crystal & system & method & remark & Arrhenius activation energy of molecular desorption (250 °C) [eV] & log10 of the rate constant of molecular desorption in s⁻¹ (150 °C) & log10 of the rate constant of molecular desorption in s⁻¹ (250 °C) & log10 of the rate constant of molecular desorption in s⁻¹ (350 °C) \\
\hline
methylated amorphous SiO$_2$ as a model for SiOCH, with 2.8 Si–CH$_3$ nm⁻² and 1.4 OH nm⁻² & bis(ethylcyclopentadienyl)ruthenium adsorbed on a full inhibitor layer of (dimethylamino)dimethyl(3,3,3-trifluoropropyl)silane (bound by SiMe2(C2H4CF3)(NMe2) + H* → SiC5H10F3* + C2H7N; 0.7 per nm²), surface cell area 1.45 nm² & transition-state theory on optB88-vdW//r²SCAN+rVV10 & not checked against measurements; one patch of a glass that a learned potential made; the slab may have a lower form; with estimated vibrations & 0.89 & 7.6 & 9.7 & 11.0 \\